Simulation summary

Calculations on an Al2NP(11-20) slab (space group P3m1, #156) (6.9 Å film) with LDA yield a CBM depth below vacuum of 3.83 eV.

Calculations on an ordered HgSe0.5Te0.5(11-20) slab (space group R3m, #160) (11.2 Å film) with r2SCAN+rVV10 yield a CBM depth below vacuum of 4.69 eV.

With r2SCAN, we obtain for HfMoZrTi2N5 (space group Cm) an average volume per atom of 10.7 A^3/atom.

Calculations on ordered GaAlSe2.5S0.5 (space group Cm, #8) with PBE (remark: doubtful: it includes the strain energy of another functional's geometry) yield a formation energy of -0.64 eV/atom.

Calculations on a 2D slab of lanthanum oxyiodide (LaOI) (space group P4/nmm, #129) (1 layer) with LDA yield a CBM depth below vacuum of 3.05 eV.

With PBEsol, we obtain for an AuLi2P(0001) slab (space group P63/mmc, #194) (11.7 Å film) a work function Φ of 1.96 eV.

With RPBE, we obtain for the Br_Se defect in a sheet of NbSSe (14.3% Br) (remark: doubtful) a DOS near EF (about ±0.4 eV) of 0.637 states/eV per atom.

Calculations on SiGe (space group Iba2) with LDA yield an average volume per atom of 18.8 A^3/atom.

Calculations on BrCl2PY2 (space group Pmmm, #47) with PBEsol yield an average volume per atom of 26.9 A^3/atom.

With CHGNet 0.3.0 (machine-learned potential), we obtain for CoNa2O4Sn (space group C2/m, #12) an average volume per atom of 11.8 A^3/atom.

Calculations on AlGaO3 (space group R32, #155) with PBE yield a lattice constant a of 4.937 angstrom and a lattice parameter c of 13.36 angstrom.

Calculations on the (010) surface of NaCoF4 (space group Cmmm) (7.1 Å film) with PBEsol+U yield a CBM depth below vacuum of 6.43 eV.